Computed values

A 2D slab of ordered In₀.₅Ga₀.₅Se was studied in PBE+D3(BJ), where its calculated band gap equals 1.73 eV.

Within PBE+D3(BJ), AsSbSeTe₂ in R3m, No. 160 is found to have a formation energy of -0.12 eV per atom.